{"formula": "Ga₂₄Si₅CO₄₈", "sg": "P2/m", "xc": "r²SCANh", "calculated SOC-corrected band gap [eV]": 3.55, "volumetric mass density [g/cc]": 5.30, "E_hull (compound itself excluded from the hull) [meV atom⁻¹]": 117}
{"formula": "wurtz-kesterite Ag₂ZnSiS₄", "xc": "HSE06 with spin-orbit coupling", "difference between the direct and fundamental band gaps (HSE06+SOC) [eV]": 0.11, "HSE06 band gap reduction due to spin-orbit coupling [eV]": 0.01}
{"formula": "NaCl-type YBi", "case": "He in an interstitial position (Heᵢ)", "xc": "r2SCAN", "remark": "in a cell of 16 atoms", "single-atom helium binding energy in the host [eV]": -1.55, "relaxation volume of one He interstitial [Å3]": 9.1}
{"formula": "CaLaMgTaO₆", "sg": "P2₁", "xc": "r²SCAN+rVV10", "formation energy [eV per atom]": -3.48}
{"formula": "AgBiGeTe₃", "sg": "Imm2", "case": "neutral vacancy on the Ag sublattice (V_Ag)", "xc": "r²SCAN+rVV10", "net moment change per monovacancy (ΔM_vac) [μB]": 0.00}
{"formula": "CaZn", "sg": "Cmcm", "measured": "density = 3.23 g/cm³ (CrB type, X-ray density, X-ray diffraction)", "xc": "r2SCAN", "volumetric mass density [g/cc]": 3.36, "E_hull (compound itself excluded from the hull) [meV atom⁻¹]": -4, "cohesion energy [eV per atom]": 2.03, "D(EF) [per eV per atom]": 0.75}
{"formula": "Hf15TaC8N8", "sg": "P1", "case": "(101) surface", "xc": "r2SCAN", "surface energy [J/m^2]": 2.63}
{"formula": "Pb₃Fe₂Te₂O₁₂", "sg": "Cc", "xc": "HSE06", "magnetization M [Bohr magnetons per atom]": 0.00}
{"formula": "CuHgTe₂", "sg": "I4̄2d", "case": "(110) surface", "xc": "r2SCAN", "E_vac − EF [eV]": 5.34}
{"formula": "Sn(PO4)F", "sg": "Pnma", "xc": "r2SCAN", "volumetric mass density [g/cc]": 4.31, "E_hull (compound itself excluded from the hull) [meV atom⁻¹]": -5, "cohesion energy [eV per atom]": 4.99}
{"formula": "Cs₃P₂I₉", "sg": "P3̄m1", "case": "(101̄3) surface", "xc": "r²SCAN+rVV10", "surface energy [J/m^2]": 0.21}
{"formula": "sinoite (Si₂ON₂)", "xc": "r2SCAN", "magnetization M [Bohr magnetons per atom]": 0.00}
{"formula": "ZrTiAl", "sg": "P6₃/mmc", "xc": "r2SCAN", "G-modulus [GPa]": 55, "elastic modulus [GPa]": 142}
{"formula": "Y3Ni6Al2", "sg": "Im-3m", "case": "(110) surface", "xc": "r2SCAN", "remark": "on the YNiAl side of (110), next to Ni and Y", "E_ads(dissociated H₂, adjacent fragments, r2SCAN) [eV]": -1.67}
{"formula": "InVO4", "sg": "I-4", "case": "(123) surface", "xc": "r²SCAN+rVV10", "surface energy [J/m^2]": 0.73}
{"formula": "CuFeO₃", "sg": "R3̄", "case": "(011̄2) surface", "xc": "r²SCAN+U", "surface energy [J/m^2]": 1.34}
{"formula": "BaNiTeO₆", "sg": "P312", "case": "neutral vacancy on the Ni sublattice (V_Ni)", "xc": "r²SCAN+U", "net moment change per monovacancy (ΔM_vac) [μB]": 0.00}
{"formula": "SrFe₂O₆", "sg": "P3̄1m", "xc": "HSE06", "calculated band gap Eg [eV]": 2.69}
{"formula": "TaFePd₆", "sg": "P4/mmm", "xc": "r2SCAN", "average surface energy of the equilibrium crystal shape [J/m^2]": 1.85, "equilibrium crystal shape (ECS) flatness": 1.15, "elongation of the equilibrium crystal shape": 1, "formation energy E_f of 5 nm NPs [eV per atom]": -0.102}
{"formula": "10H-SiC", "sg": "P3m1", "case": "(101̄1) surface", "measured": "SiC (phase not stated): mean surface energy = 2.8 J/m² (ceramic)", "xc": "r²SCAN+rVV10", "remark": "may be polar", "surface energy [J/m^2]": 3.62}
{"formula": "ferberite (FeWO₄)", "case": "(010) surface", "xc": "r²SCAN+U", "H adsorption energy at an anion site [eV]": 0.00}
{"formula": "HfPt₁₂Pb₃", "sg": "P4/mmm", "xc": "r2SCAN", "calculated band gap Eg [eV]": 0.00}
{"formula": "HfZr₃O₈", "sg": "P1", "xc": "r2SCAN", "volumetric mass density [g/cc]": 6.84, "E_hull (compound itself excluded from the hull) [meV atom⁻¹]": 0, "cohesion energy [eV per atom]": 7.60}
{"formula": "ScZr₄N₅", "sg": "I4/m", "case": "(001) surface", "xc": "the study of adsorption in HSE06+D4 (starting from r²SCAN's structures)", "adsorption energy E_ads of CO calculated using HSE06 with the D4 dispersion correction [eV]": -1.00}